- W-doped In2O3 (Ia-3, 6.25% of In sites substituted, 1.9×10²¹ cm⁻³), periodic array of neutral dopants, site beside 6 O, at the undoped r2SCAN lattice, site symmetry 2: DFT-r2SCAN (remark: the same calculation in HSE06 missed its lab check; another form is close in energy, and other methods may prefer it) change from spin-orbit coupling in the optical effective mass (undoped host with as many electrons in rigid bands) 0.0 %
- non-crystalline SiO2 with 4.1 surface OH groups per square nanometer, reaction OH* + BuSH → SBu* + H2O (BuSH = butanethiol), 1.45 nm² periodic slab model: HSE06-D3(BJ)//r²SCAN+rVV10 (remark: r2SCAN+rVV10 missed its lab check on barriers; one patch of a glass that a learned potential made; the slab has a lower form) activation barrier (from the adsorbed state) 1.64 eV, transition-state energy (relative to the separated reactants) 0.61 eV
- Si(111), with one H on each top Si atom, etch step (*Si)GeH(OH)2 + HF(g) → *SiH + GeHF(OH)2(g) (HF breaking the last Ge-Si back bond), 1.15 nm² cell: HSE06-D3(BJ)//r²SCAN+rVV10 (remark: r2SCAN+rVV10 missed its lab check on barriers) activation barrier (from the adsorbed state) 2.09 eV, transition-state energy (relative to the separated reactants) 1.58 eV, reverse barrier (from the adsorbed products) 1.89 eV
- single Ir atom on freestanding 1H-WS2 monolayer with one S vacancy in the top S layer, adsorption site on approach from below: r²SCAN+rVV10 Bader charge of Ir 0.16 e, Hirshfeld moment of Ir 0.65 μB, net spin moment 1 μB, shortest Ir-S distance 2.21 Å, shortest Ir-W distance 2.65 Å
- free pair of neutral calcium and technetium atoms, lowest electronic state found, relative to the separated-atom limit: scalar-relativistic MP2 (remark: not checked against measurements) interaction energy (0.7 Å apart) 521.3 eV, interaction energy (0.8 Å apart) 307.1 eV, interaction energy (0.9 Å apart) 183.4 eV, interaction energy (1 Å apart) 113.2 eV, interaction energy (1.1 Å apart) 71.07 eV, interaction energy (1.2 Å apart) 44.96 eV
- clean molybdenum (110) surface, reaction Mo(NtBu)2(NMe2)2 → Mo(NtBu)(NMe2)2* + NtBu* (Mo(NtBu)2(NMe2)2 = bis(tert-butylimido)bis(dimethylamido)molybdenum) at a full inhibitor layer of trimethoxy(propyl)silane (bound by Si(nPr)(OMe)3 → SiC5H13O2* + CH2O* + ½ H2; 2.0 per nm²), 1.54 nm² periodic slab model: rev-vdW-DF2//r²SCAN+rVV10 (remark: not checked against measurements; from a constrained structure, not a true saddle; its electronic state is in doubt) transition-state energy (relative to the separated reactants) 6.34 eV, activation barrier (from the adsorbed state) 7.10 eV, shift of the transition-state energy by the inhibitor (inhibited less uninhibited surface, each at its best site) 10.54 eV
- MgO, As atom occupying an O lattice site: r²SCAN with HSE06 band edges (remark: a further charge may be stable; this method missed its lab check) highest stable charge 5 e, lowest stable charge -1 e
- the asymmetric 58° grain boundary (5 -7 2 11)/(5 -3 -2 -1) in hcp Ru: DFT-PBEsol (remark: not checked against measurements) grain boundary energy 2.34 J/m²
- free pair of neutral neon and arsenic atoms, lowest electronic state found, relative to the separated-atom limit: scalar-relativistic Hartree-Fock (remark: not checked against measurements) interaction energy (0.15 Å apart) 10972.3 eV, interaction energy (0.2 Å apart) 6332.0 eV, interaction energy (0.25 Å apart) 4057.0 eV, interaction energy (0.3 Å apart) 2666.4 eV, interaction energy (0.35 Å apart) 1809.6 eV, interaction energy (0.4 Å apart) 1267.0 eV
- aqueous Ge–H oxidation of Ge(OH)3-H with HO2⁻ as the oxidizing agent, with 3 extra water molecules treated explicitly, 1 mol L⁻¹ etchant, oxidation via a multistep mechanism: ωB97M-V/SMD//B3LYP-D4 (remark: this method missed its lab check) electronic energy of the reactant complex relative to the separated reactants -61.1 kJ/mol, electronic energy of the first transition state relative to the separated reactants (Ge-O forms) -43.6 kJ/mol, electronic energy of the intermediate relative to the separated reactants (adduct) -70.7 kJ/mol, electronic energy of the product complex relative to the separated reactants -446.9 kJ/mol
- amorphous In-Ga-Zn-O (In:Ga:Zn = 4:1:1), Ga atom (bonded to 4 O; to 5 O without the defect; 3.37 Å from the defect) at an O vacancy (charge +2; the missing O was bonded to 3 In and 1 Ga; nearest metals Ga at 1.6 Å, In at 2.1 Å, In at 2.5 Å, In at 2.8 Å and In at 3.3 Å): DFT-r2SCAN (remark: not checked against measurements; a learned potential made the glass; without the cell's charged background, about 0.2 eV higher per unit of positive charge; with the core hole its sign may differ) initial-state Ga 1s binding-energy shift (relative to its element's mean in the defect-free film) 0.14 eV, initial-state Ga 1s binding-energy shift (relative to the same atom without the defect) 0.02 eV
- the reaction NbBr5(g) + 7 SiH4(g) → NbSi2(s) + 5 SiH3Br(g) + 13/2 H2(g): RPBE//rev-vdW-DF2 (remark: this method missed its lab check, putting depositions too far uphill) electronic reaction energy -1.56 eV, reaction free energy with each gas at 1 bar (200 °C) -3.63 eV, reaction free energy with each gas at 1 bar (300 °C) -4.02 eV, reaction free energy with each gas at 1 bar (400 °C) -4.43 eV
- Cr adatom defect in free-standing monolayer MoS2 (2H phase): r²SCAN+rVV10 most stable charge with Fermi level in mid gap 1 e
- free pair of neutral manganese and antimony atoms, lowest electronic state found, relative to the separated-atom limit: scalar-relativistic r²SCAN (remark: not checked against measurements) interaction energy (0.7 Å apart) 625.6 eV, interaction energy (0.8 Å apart) 387.2 eV, interaction energy (0.9 Å apart) 250.9 eV, interaction energy (1 Å apart) 164.6 eV, interaction energy (1.1 Å apart) 107.7 eV, interaction energy (1.2 Å apart) 70.03 eV
- Ge, substitutional Fe dopant, total magnetization (μB): 2 for q = 0, 3 for q = -1, metastable minimum for q = -1: DFT-r2SCAN (remark: the spin is unsure; may be a broken-symmetry spin state; a lower electronic state was found; depends on the cell's size; the carrier changes its orbital on the way; from an extrapolated curve; such barriers missed their lab check, and real ones can be far lower) classical capture barrier from the configuration-coordinate curves (electron capture at charge 0) 0.19 eV, classical capture barrier from the configuration-coordinate curves (hole capture at charge -1) 0.05 eV
- amorphous InGaZnO4 of low density (5.24 g/cm³), nearest metal to an H on metal at an O vacancy holding one H (charge +1): DFT-r2SCAN (remark: such values missed their lab check; a learned potential made the glass; some sites aren't minima in HSE06; some sites include a lasting rearrangement of the glass) size of the quadrupole coupling C_Q of ⁶⁷Zn (mean over 7 sites where that is Zn) 19.3 MHz, size of the quadrupole coupling C_Q of ⁶⁷Zn (lowest of 7 sites where that is Zn) 12.6 MHz, size of the quadrupole coupling C_Q of ⁶⁷Zn (highest of 7 sites where that is Zn) 30.8 MHz, scatter (1σ) of the size of the quadrupole coupling C_Q of ⁶⁷Zn (over 7 sites where that is Zn) 6.0 MHz, size of the quadrupole coupling C_Q of ⁷¹Ga (mean over 13 sites where that is Ga) 15.5 MHz, size of the quadrupole coupling C_Q of ⁷¹Ga (lowest of 13 sites where that is Ga) 4.9 MHz
- amorphous In-Ga-Zn-O (In:Ga:Zn = 3:1:2), O atom (bonded to 4 In; 2.85 Å from the defect) at an O vacancy holding one H (charge +1; as H on metal; the missing O was bonded to 2 In, 1 Ga and 1 Zn; nearest metals Zn at 2.0 Å, In at 2.1 Å, Ga at 2.3 Å, In at 2.5 Å and Zn at 3.2 Å): DFT-r2SCAN (remark: such values missed their lab check; a learned potential made the glass; the sign means little, as η is near 1) quadrupole coupling C_Q of ¹⁷O 2.68 MHz, field-gradient asymmetry η 0.92
- free pair of neutral hydrogen and yttrium atoms, lowest electronic state found, positive when Y carries the partial positive charge: scalar-relativistic r²SCAN dipole moment (0.25 Å apart) -0.16 D, dipole moment (0.3 Å apart) -0.11 D, dipole moment (0.35 Å apart) 0.29 D, dipole moment (0.4 Å apart) 0.43 D, dipole moment (0.45 Å apart) 0.51 D, dipole moment (0.5 Å apart) 0.55 D
- gas-phase dissociation BCl2(OMe)⁻ → BCl2⁻ + OCH3: ωB97M-V//ωB97X-D3(BJ) (remark: not checked against measurements; the ion is at best metastable) dissociation energy at 0 K 4.03 eV
- amorphous MoO3 with 4.1 × 10¹⁴ OH/cm² (model of Mo native oxide), HfCl4 adsorbed on a full inhibitor layer of acetic acid (bound by AcOH + OH* → C2H3O2* + H2O; 4.1 per nm²), 1.46 nm² periodic slab model: transition-state theory on HSE06-D3(BJ)//r²SCAN+rVV10 (remark: not checked against measurements; a structure isn't fully relaxed; one patch of a glass that a learned potential made; the reference layer relaxed to a lower form; with estimated vibrations) Arrhenius activation energy of molecular desorption (250 °C) 1.04 eV, log10 of the rate constant of molecular desorption in s⁻¹ (150 °C) 5.4, log10 of the rate constant of molecular desorption in s⁻¹ (250 °C) 7.8, log10 of the rate constant of molecular desorption in s⁻¹ (350 °C) 9.4
- dissociative attachment of a free electron to CHBr2 (gas phase, products CBr2⁻ and H): B2GP-PLYP-D3(BJ)//ωB97X-D3(BJ) (remark: not checked against measurements) thermochemical threshold energy at 0 K 1.79 eV
- Hf0.5Zr0.5O2 with the monoclinic P21/c structure, Sr acceptors on 3.12% of the cation sublattice, O-site vacancies (1.56%) providing charge compensation, film constrained in plane to the (001) net of the polar phase, biaxially strained by +3%, own lowest-energy orientation, alloy modeled by one Zr16Hf15SrO63 SQS: DFT (LDA) (remark: not checked against measurements) mean static permittivity (at fixed strain) 18.9, static permittivity normal to the film (at fixed strain, with its long axis in the film's plane and its twofold axis in the film's plane) 20.7, mean optical permittivity 5.06, lowest principal static permittivity (at fixed strain) 16.1, middle principal static permittivity (at fixed strain) 19.7, highest principal static permittivity (at fixed strain) 20.8
- free-standing h-BN monolayer with one H2O molecule on it and a four-atom pore (one N and its three neighbours removed) whose 6 edge atoms are replaced by O: transition-state theory on r²SCAN+rVV10 (remark: not checked against measurements; rough, by a factor of ten or more; no tunnelling) log10 of the rate of crossing the barrier through the sheet in s⁻¹ (per opening, from the gas at 1 bar, 25 °C) -2.8, log10 of the prefactor for crossing the barrier through the sheet in s⁻¹ (per opening, from the gas at 1 bar, 25 °C) 2.8, log10 of the rate of crossing the barrier through the sheet in s⁻¹ (per opening, from the gas at 1 bar, 400 °C) 1.4, log10 of the prefactor for crossing the barrier through the sheet in s⁻¹ (per opening, from the gas at 1 bar, 400 °C) 3.8
- ferroelectric orthorhombic HfO2, O vacancy defect complexed with a N atom occupying an O lattice site, q = 0, S = 1/2, 3-fold and 4-fold coordinated O sites with mean Hf–O distances of 2.10 and 2.18 Å, approximate C1 symmetry: PBEsol on HSE06 geometries (remark: the electron may be partly the host's own) net spin on all the Hf atoms 0.62 electrons, net spin on all the N atoms 0.06 electrons, net spin on all the O atoms 0.32 electrons
- YAl3N4 (Cm), La on Y's site, an ordered alloy: DFT-r2SCAN distance from the La atom to its nearest neighbour, N (charge +1) 2.19 Å, displacement of the La atom from the lattice site (charge +1) 0.22 Å, distance from the La atom to its nearest neighbour, N (charge 0) 2.22 Å, displacement of the La atom from the lattice site (charge 0) 0.05 Å
- 4H-SiC (P63mc), Ti on Si's site next to a vacancy of C, 4H polytype, charge +1, spin 1/2, on the hexagonal site of C and the quasi-cubic site of Si, about Cs symmetry, nucleus: Si with 4 C at 1.88 to 1.93 Å, 4.79 Å from the atom with the most spin: DFT-HSE06 (remark: the isotropic part lacks core polarization) isotropic ²⁹Si hyperfine coupling a -21.3 MHz, axial ²⁹Si hyperfine coupling b (A∥ = a + 2b) -3.19 MHz
- zinc-blende AlP, interstitial Zn atom: DFT-r2SCAN (remark: a lower state may be missing) unpaired electrons (charge +2) 0.0, unpaired electrons (charge +1) 1, unpaired electrons (charge 0) 0.0
- Al(CH2CHCH2)(C2H5)2* dissociation into Al(CH2CHCH2)(C2H5)* and C2H5* on the Al/Co-terminated CoAl(110) surface: r²SCAN+rVV10//rev-vdW-DF2 (remark: the same calculation in rev-vdW-DF2 missed its lab check; a bond is so stretched that an adsorbate may be little more than its pieces; close to its periodic image, so may depend on the cell's size; the barrier may be far too high, as the path may not begin at the reactant's lowest pose; the path may not begin at the reactant's pose; the slab's lower magnetic state isn't used) activation barrier from the adsorbed reactant 0.13 eV
- gaseous SnF4(SMe2), name: (dimethyl sulfide)tetrafluorotin: ωB97M-V without VV10//ωB97X-D3(BJ) (remark: not checked against measurements) mean static electronic polarizability 12.1 Å³
- reaction Rh(cyclo[CH2CH2CHCHCH2CHCHCH])(Cp)* → Rh(Cp)* + cyclo[CH2CH2CHCHCH2CHCHCH]* on Rh(211): harmonic transition-state theory on optB88-vdW//rev-vdW-DF2 (remark: the same calculation in rev-vdW-DF2 missed its lab check on barriers; the barrier may be far too high, as the path may not begin at the reactant's lowest pose) log10 of the forward rate constant in s⁻¹ (200 °C) 5.2, log10 of the forward rate constant in s⁻¹ (300 °C) 6.7, log10 of the forward rate constant in s⁻¹ (400 °C) 7.8, log10 of the backward rate constant in s⁻¹ (300 °C, per site at unit coverages) -0.1
- amorphous In-Ga-Zn-O (In:Ga:Zn = 2:2:1), O atom (bonded to 1 In and 2 Zn; 2.84 Å from the defect) at interstitial H (charge -1; as H on metal; nearest metals In at 1.8 Å, In at 2.1 Å, Ga at 3.3 Å, Zn at 3.4 Å and In at 3.6 Å): DFT-r2SCAN (remark: such values missed their lab check; a learned potential made the glass; usually not the lowest form at this charge) quadrupole coupling C_Q of ¹⁷O 4.53 MHz, field-gradient asymmetry η 0.39
- amorphous In-Ga-Zn-O (In:Ga:Zn = 1:1:2), O atom (bonded to 1 In, 1 Ga and 1 Zn at 1.81 to 2.16 Å), pristine, quenched model 1: DFT-r2SCAN (remark: such values missed their lab check; a learned potential made the glass) quadrupole coupling C_Q of ¹⁷O 4.70 MHz, field-gradient asymmetry η 0.70